{"compound": "gaseous Co(MeCp)(CO)", "system": "name: carbonyl(methylcyclopentadienyl)cobalt", "method": "B2GP-PLYP-D3(BJ)//ωB97X-D3(BJ)", "remark": "not checked against measurements", "anion vertical detachment energy [eV]": 0.71}
{"compound": "gas-phase dissociative electron attachment e⁻ + TiCl3(NMe2) → TiCl3⁻ + NMe2", "method": "PBE0-D3(BJ)//ωB97X-D3(BJ)", "remark": "not checked against measurements", "thermochemical threshold at 0 K [eV]": 0.96}
{"compound": "pair of neutral Zr and Ba atoms in vacuum", "system": "lowest electronic state found, unrestricted calculation", "method": "scalar-relativistic r2SCAN", "remark": "spin-contaminated, so the true ground state's may differ", "N↑ − N↓ at 0.7 Å separation": 2}
{"compound": "hydroxylated α-Al2O3(0001), with 15.3 bridging OH per nm²", "system": "C atom (bonded to 3 H and Ga; one of 3 alike) of intact adsorbed GaMe3, coverage 0.73 per nm²", "method": "HSE06 ΔSCF on r2SCAN+rVV10 geometries", "remark": "not checked against measurements", "C 1s binding energy shift with respect to C bound to 3 H and one Ga in gaseous trimethylgallium [eV]": -1.59}
{"compound": "GaP", "space_group": "F-43m, no. 216", "system": "germanium replacing phosphorus at the intrinsic stacking fault on the (111) plane, in the q = -1 charge state", "method": "r2SCAN (VASP)", "remark": "not checked against measurements; uncertain by about 0.005 eV from the potential step across the fault", "dopant segregation energy at the site closest to the fault plane, taken from the side of the polar fault with the lower dopant energy, negative values meaning segregation is favored [eV]": -0.001, "minimum segregation energy over sites near the planar fault, for the side of the polar fault on which the defect has the lower energy, negative if bound to the fault [eV]": -0.006}
{"compound": "pristine RuAl (110) facet", "system": "N atom (bonded to 2 C and Al) of intact adsorbed Al(NMe2)3, θ = 1.00 nm⁻²", "method": "RPBE ΔSCF on r2SCAN+rVV10 geometries", "remark": "its lab check passed, but had no case like this", "nitrogen 1s electron binding energy below the Fermi level after calibration against a single experimental peak [eV]": 398.03}
{"compound": "a free-standing (010) film of 2 cation layers cut from polar orthorhombic (Pca21) HfO2", "system": "polar axis c, in-plane lattice relaxed, with areas as cut, bare", "method": "PBEsol on r2SCAN+rVV10 geometries", "remark": "not checked against measurements", "energy of the parent bulk crystal relative to the bulk monoclinic (P21/c) phase [meV per cation]": 60.0}
{"compound": "InP", "space_group": "F-43m, no. 216", "system": "relaxed [100] tensile loading at a fixed hydrostatic pressure of 4 GPa, with the pressurized crystal as the stress and strain reference", "method": "DFT-r2SCAN", "ρv² of the slowest elastic wave at 20% elongation [GPa]": 2.4, "ρv² of the slowest elastic wave at 25% elongation [GPa]": -0.4}
{"compound": "nitrided SiO2 on the (0001) and (000-1) faces of 4H-SiC", "system": "interstitial O (charge 0; 0.5 Å into the 4H-SiC from the interface at the C face (000-1) of 4H-SiC; nearest its centre are O at 0.0 Å, C at 1.4 Å and Si at 1.6 Å) in a stack", "method": "PBEsol on HSE06 geometries", "remark": "atoms' shifts narrowly missed their lab check; one small model of the interface; a lower structure may be missing", "initial-state contribution to the defect-induced C 1s binding-energy shift of an atom 1.4 Å from the defect's center [eV]": 1.04, "initial-state contribution to the defect-induced Si 2p binding-energy shift of an atom 1.6 Å from the defect's center [eV]": -0.03, "initial-state contribution to the defect-induced O 1s binding-energy shift of an atom 2.2 Å from the defect's center [eV]": -0.17, "initial-state contribution to the defect-induced N 1s binding-energy shift of an atom 2.5 Å from the defect's center [eV]": -0.36, "initial-state contribution to the defect-induced Si 2p binding-energy shift of an atom 2.5 Å from the defect's center [eV]": -0.33, "initial-state contribution to the defect-induced N 1s binding-energy shift of an atom 2.6 Å from the defect's center [eV]": -0.11}
{"compound": "conversion of adsorbed CH3CH(CH3)NC and adsorbed oxygen into adsorbed CH3CH(CH2)NC and adsorbed OH on Ni(111)", "method": "rev-vdW-DF2", "remark": "this method missed its lab check", "ETS − EIS, with the reactants adsorbed separately as the initial state [eV]": 1.58}
{"compound": "In in place of one Ni atom in the top plane of the Ni-terminated δ-Ni2Si(100) surface", "system": "axes b < a < c, In relaxes off the site", "method": "r2SCAN+rVV10 on rescaled rev-vdW-DF2 geometries", "remark": "the same calculation in rev-vdW-DF2 missed its lab check on pure metals", "energy of the impurity at this site relative to the same kind of site 4.4 Å deep (negative means more stable here) [eV]": -3.02}
{"compound": "amorphous mixed oxide of indium, gallium and zinc in the atomic proportions 4:1:1", "system": "O atom (neighbours In at 2.08 Å (which has 4 O), In at 2.11 Å (6 O), Zn at 2.11 Å (4 O), In at 2.25 Å (6 O); 2.93 Å from the defect) at an O vacancy holding one H (charge 0; as H on metal; the missing O was bonded to 3 In and 1 Ga; nearest metals In at 1.8 Å, In at 1.9 Å, In at 2.5 Å, In at 3.3 Å and In at 3.4 Å)", "method": "LAK on r2SCAN geometries", "remark": "not checked against measurements; a learned potential made the glass; it may ionize in a larger cell; this form is never the stable one in HSE06", "¹⁷O isotropic hfcc [MHz]": -70.0, "principal ¹⁷O HFCC (smallest in magnitude) [MHz]": -54.0, "¹⁷O hyperfine tensor eigenvalue of second-largest magnitude [MHz]": -55.0, "principal value of A(¹⁷O) with the largest magnitude [MHz]": -100}